Computed values

When CoNiSi2Ge2 (R-3m) (4 + 4 superlattice) is calculated with DFT (PBEsol), the density of states within about 0.4 eV of the Fermi level is 0.268 states/eV per atom.
We ran DFT (r2SCAN) on PtKCsC2 (#13) (superlattice, 2/2 stacking) and found that its electron effective mass is 0.35 electron masses.
We ran DFT (PBEsol) on ZnCdMg2Se2S2 (#8) (superlattice, 4/4 stacking) and found that its volume is 19.0 Å³ per atom.
When Pb4Zn (#68) is calculated with DFT (PBEsol), the volume is 28.0 Å³ per atom.